First-principles data

| Compound | Symmetry | Case | Method | Remark | Static permittivity | experiment |
|---|---|---|---|---|---|---|
| cubic Sr4In6O12Te | I-43m | - | DFT-PBEsol | doubtful | 9.7 | - |
| orthorhombic BaSeBr | Immm | -1.5% [010] uniaxial strain | DFT-r2SCAN | - | 7.0 | - |
| α-cristobalite germanium dioxide | - | - | DFT-r2SCAN | - | 5.3 | GeO2 (phase not stated): static permittivity 7.44 (in the basal plane, 298 K, infrared) |
| scheelite LuNbO4 | I41/a | +1% biaxial strain in the (001) plane, other dimensions held | DFT-PBEsol | - | 22.2 | unstrained LuNbO4 (C2/c): static permittivity 17.4 (ceramic, microwave frequency (GHz)) |